Computed values

We ran r2SCAN on one hydrogen atom at an oxygen vacancy site in amorphous InGaZnO₄ with a low density of 5.53 g/cm³ (mean across sites) (remark: a learned potential made the glass; not checked against measurements; leaves out levels buried in the valence band, so may be too shallow; some of its traps are shallow in r2SCAN, and may ionise in a larger cell) and found that its filled Kohn-Sham defect level relative to the conduction band minimum (charge -1) is -0.43 eV.
We ran transition-state theory on optB88-vdW//r2SCAN+rVV10 on the reaction MoOCl3* + H2 → MoHOCl2* + HCl on amorphous HfO₂ (6.7 OH nm⁻²) with co-adsorbed MoOCl₃ and Cl from MoOCl₄ dissociation (1.19 nm² supercell, gas pressure 10 Pa) (remark: not checked against measurements; one patch of a glass that a learned potential made; other bonds change too; the precursor's own reaction is doubtful; the reference surface relaxed to a lower form) and found that its Arrhenius activation energy of desorption of the gaseous product (250 °C) is 0.29 eV and its log10 of the rate constant of desorption of the gaseous product in s⁻¹ (250 °C) is 12.3.
When the reaction MoOF5* + H2 → MoHF5(OH)* on amorphous TiO2 with 4.1 OH per nm², carrying the product of O-H* + MoF6 → O-MoF5* + HF (with that O pulled off the surface in the product's settled form) (1.46 nm² supercell) is calculated with r2SCAN+rVV10 (remark: not checked against measurements; one patch of a glass that a learned potential made; the precursor's own reaction is doubtful; the reference surface relaxed to a lower form), the activation barrier (from the adsorbed state) is 2.18 eV, the transition-state energy (relative to the separated reactants) is 2.15 eV and the reaction energy (from the separated reactants to the adsorbed products, with the surface annealed) is 0.94 eV.
We ran r2SCAN with semicore states on an O atom (bonded to 3 In and 1 Zn at 2.12 to 2.29 Å) in a-In–Ga–Zn–O with cation ratio In:Ga:Zn = 3:1:2 (melt-quench model no. 6, without defects) (remark: such values missed their lab check; a learned potential made the glass) and found that its quadrupole coupling C_Q of ¹⁷O is 3.89 MHz.
We ran RPBE on rescaled r2SCAN geometries on a free-standing (111) nanofilm (thickness 1.11 nm) of iridium [Fm3̄m, #225] (5 atomic planes, ordered array of 7.8 Cl adatoms per nm² on the upper surface, at 300 K, current flow in the [101̄] direction) (remark: not checked against measurements; the adsorbed atoms are so close that they probably repel and overlap) and found that its ballistic conductance per width is 21.3 G₀/nm, its ballistic conductance per cross-sectional area is 1.47 ×10¹⁵ S/m², its ratio to the bulk's ballistic conductance per area is 0.737, its ratio to the bulk's conductivity (at the same constant relaxation time) is 0.485 and its ratio to the clean film's ballistic conductance (along the same crystal direction) is 0.818.
We ran PBE0-D3(BJ)//ωB97X-D3(BJ) on gas-phase dissociative attachment (e + GeCl₂(NH₃) → Cl + GeCl(NH₃)⁻, anion made up of weakly associated fragments) (remark: not checked against measurements) and found that its thermochemical threshold energy at 0 K is 3.37 eV.
We ran PBE0-D3(BJ) on r2SCAN+rVV10 geometries on the reaction Ge-O + H2O → Ge-OH + H-O of one molecule with one Ge-O bond in amorphous GeO2 (at one 1.75 Å bond picked as typical, with the attacked Ge bonded to 4 O, and the leaving O to 2 Ge at an angle of 122° to the bond) (remark: a learned potential made the glass; the attacked bond doesn't fully break) and found that its calculated gap of the cell at Γ (at the transition state) is 5.63 eV and its calculated gap of the cell at Γ (in the product) is 5.52 eV.
When the reaction CoCp2 → Co(C5H5)* + C5H5* (CoCp2 = bis(cyclopentadienyl)cobalt) on clean copper (111) surface (0.88 nm² supercell) is calculated with RPBE//r2SCAN+rVV10 (remark: not checked against measurements), the reaction energy (from the separated reactants to the adsorbed products) is 0.75 eV.
When a Hᵢ center in gallium nitride (defect charge of -1) is calculated with HSE06, the distance from H to Ga (the 3 nearest Ga) is 1.84 Å, the stretching force constant between H and Ga (the 3 nearest Ga) is 1.2 eV/Å², the distance from H to N (the 3 nearest N) is 2.31 Å, the stretching force constant between H and N (the 3 nearest N) is 2.9 eV/Å², the distance from H to N (the 4th to 6th nearest N) is 2.36 Å and the stretching force constant between H and N (the 4th to 6th nearest N) is 3.3 eV/Å².
When an O vacancy holding two H in amorphous In-Ga-Zn oxide (In:Ga:Zn = 4:2:3) (mean over sites) is calculated with HSE06 (relaxed in HSE06) (remark: a learned potential made the glass; not checked against measurements; in r2SCAN it would probably ionise first at some sites; a larger cell would probably lower r2SCAN's barrier at some sites), the lowest single-hop barrier (charge 0, from two H on metals to one H on metal and a hydroxyl) is 1.00 eV.
When the gas-phase reaction SnH3(NHtBu) → SnH3(NH2) + Me2C=CH2 is calculated with ωB97M(2)//PBE0-D3(BJ) (remark: not checked against measurements), the reaction enthalpy at 298 K is 65.7 kJ/mol.
When the first transition state in the aqueous cleavage of the Si-N bond of Si(NH2)3-N(CH3)SiH3 (a cluster model of SiCN) by H3PO4 (3 further explicit waters, etchant at 1 mol/L, associative path; at this point: Si-O forms and H transfer) is calculated with B3LYP-D4/C-PCM, the Si-N distance (bond to the leaving group) is 1.701 Å, the magnitude of the imaginary frequency is 81 cm-1, the Si-O distance (forming bond) is 2.505 Å and the angle between the forming bond and the bond to the leaving group is 82 degrees.
When a Znᵢ center in alpha-quartz silica is calculated with r2SCAN with HSE06 band edges (remark: a lower state may be missing), the highest stable charge is 2 e and the lowest stable charge is -2 e.
We ran PBE0-D3(BJ)//ωB97X-D3(BJ) on the gas-phase dissociative ionization e⁻ + ZnMe(NHMe) → ZnMe⁺ + NHMe + 2 e⁻ (remark: not checked against measurements) and found that its thermochemical threshold energy at 0 K is 10.39 eV.
When CH₃I* dissociation to CH₃* + I* at the (110) surface of tungsten is calculated with r2SCAN+rVV10//rev-vdW-DF2 (remark: not checked against measurements), the reaction energy (each species adsorbed separately) is -2.48 eV.
When the initial uptake of tetrakis(dimethylamido)hafnium after the inhibitor trimethoxy(propyl)silane (100 Pa; a layer with a one-molecule gap in each cell wherever it stays) on bare W(110) versus amorphous TiO2 with 4.1 OH per nm² (precursor at 10 Pa) is calculated with transition-state theory on r2SCAN+rVV10 (no better than guessing on published processes) (remark: this method missed its lab check on sticking probabilities; first steps on ideal surfaces, not a film's selectivity; one patch of a glass that a learned potential made; this approach missed its lab check on selectivity; uptake on TiO2 is rough), the log10 of the uptake rate on W(110) over that on TiO2 (150 °C) is 0.2.
When an In atom (bonded to 6 O; 4.00 Å from the defect) at an O vacancy holding one H (charge +1; as H on metal; the missing O was bonded to 1 In and 2 Ga; nearest metals Ga at 1.8 Å, In at 2.3 Å, Ga at 2.7 Å, In at 3.6 Å and In at 3.6 Å) in a-In–Ga–Zn–O with cation ratio In:Ga:Zn = 4:1:1 is calculated with r2SCAN (remark: not checked against measurements; a learned potential made the glass; without the cell's charged background, about 0.2 eV higher per unit of positive charge; with the core hole its sign may differ), the initial-state In 1s binding-energy shift (relative to its element's mean in the defect-free film) is -0.47 eV and the initial-state In 1s binding-energy shift (relative to the same atom without the defect) is -0.41 eV.
When a Zn atom (bonded to 4 O; 3.68 Å from the defect) at interstitial H (charge +1; as a hydroxyl; nearest metals Ga at 2.4 Å, Ga at 2.5 Å, Ga at 2.5 Å, Zn at 2.6 Å and Zn at 2.7 Å) in gallium zinc oxide (amorphous, 1 Ga per 1 Zn) is calculated with HSE06 on r2SCAN geometries (remark: such values missed their lab check; a learned potential made the glass), the quadrupole coupling C_Q of ⁶⁷Zn is -17.3 MHz.
When an N atom (bonded to H and 2 C) of intact adsorbed pyrrole on clean Si(100)-p(2×2) with buckled dimers (adsorbed at a surface density of 0.85 × 10¹⁴ per cm²) is calculated with PBEsol ΔSCF on r2SCAN+rVV10 geometries (remark: not checked against measurements), the core-level N 1s binding-energy shift (relative to N bonded to H and 2 C in gaseous pyrrole) is -2.54 eV.
When formation of the CH₂CCN⁺ fragment ion via e⁻ + CH₂=CHCN → CH₂CCN⁺ + H + 2e⁻ in the gas phase (parent molecule: acrylonitrile) is calculated with B2GP-PLYP-D3(BJ)//ωB97X-D3(BJ) (remark: this method's mean absolute error is over its lab check's limit), the thermochemical threshold energy at 0 K is 13.67 eV.
When a Me-amd overlayer on the Ru(101̄5) surface (1.35 nm² cell, Me-amd: N,N'-dimethylacetamidinate) is calculated with optB88-vdW//rev-vdW-DF2 (remark: not checked against measurements; a forced packing, past saturation), the mean formation energy per adsorbate (4.4 per nm², against CH4(g), NH3(g) and H2(g)) is 3.16 eV and the mean formation energy per adsorbate (5.2 per nm², against CH4(g), NH3(g) and H2(g)) is 4.05 eV.
When gaseous Bi(NMe2)3 (name: tris(dimethylamido)bismuth) is calculated with binary-encounter-Bethe (BEB) theory on Hartree-Fock orbitals with an ωB97M-V threshold (remark: not checked against measurements), the total electron-impact ionization cross section at 8 eV is 0.292 Å², the total electron-impact ionization cross section at 10 eV is 1.28 Å², the total electron-impact ionization cross section at 12 eV is 2.57 Å², the total electron-impact ionization cross section at 15 eV is 5.10 Å², the total electron-impact ionization cross section at 20 eV is 11.0 Å² and the total electron-impact ionization cross section at 30 eV is 19.8 Å².
When gaseous BCl2(NMe2)⁺ (doublet, cation of: dichloro(dimethylamino)borane) is calculated with ωB97X-D3(BJ), the zero-point energy is 2.412 eV.
When SiH₃ adsorbate on CoSi₂(111), Si-terminated is calculated with rev-vdW-DF2, the net Bader charge on the adsorbate is 0.03 e, the work function change on adsorption (one adsorbate per 1.12 nm²) is 0.09 eV and the highest harmonic wavenumber of the adsorbate is 2073 cm-1.